Simulation summary

r2SCAN run on amorphous InGaZnO4, In atom (neighbours O at 2.09, 2.10, 2.12, 2.13 and 2.22 Å; nearest metal Zn at 2.91 Å; 5.07 Å from the defect) at an O vacancy holding one H (charge 0; as H on metal; the missing O was bonded to 1 Ga and 2 Zn; nearest metals Ga at 1.9 Å, Zn at 1.9 Å, Zn at 2.2 Å, Zn at 3.4 Å and Ga at 3.8 Å) (remark: not checked against measurements; a learned potential made the glass; it may ionize in a larger cell; this method's Ga and In couplings were 30 to 70% too small in two measured radicals; the isotropic part lacks core polarization; this form is never the stable one in HSE06) finished: ¹¹⁵In isotropic hyperfine coupling constant = 240 MHz, smallest-magnitude eigenvalue of the In-115 hyperfine matrix = 237 MHz, intermediate-magnitude principal value of the ¹¹⁵In hyperfine tensor = 237 MHz, strongest principal hyperfine coupling to the indium-115 nucleus = 247 MHz
PBEsol + harmonic transition-state theory on rescaled r²SCAN geometries and vibrations run on TiSi (space group Pnma, orthorhombic), interstitial Br diffusion, Br replacing Si at rest, the Si atom expelled, D along [001] (slowest direction) (remark: not checked against measurements; the lowest interstitial has a host atom off its site, which may take a high barrier to reach; in the undisturbed crystal it would dissolve less, bind to vacancies more strongly and perhaps move faster; the small cell strains the interstitial, raising its energy; the small cell strains the saddle, raising its energy; one saddle of the network is mostly a move of host atoms, with an assumed prefactor; most of the impurity would be trapped at vacancies, so a measured diffusivity would be lower; reaching this path from the most stable site may cost more) finished: log10 of the diffusion coefficient in m²/s at 100 °C = -30.4, log10 of the diffusion coefficient in m²/s at 400 °C = -19.9, log10 of the diffusion coefficient in m²/s at 800 °C = -15.1, diffusion activation energy Q (from the slope of the Arrhenius plot at 400 °C) = 1.73 eV, log₁₀ of the diffusivity prefactor in m²/s at 400 °C = -7.0